Simulation summary

According to AM05, SiSn (Imm2, no. 44) has a cell volume per atom of 27.3 Å^3/atom.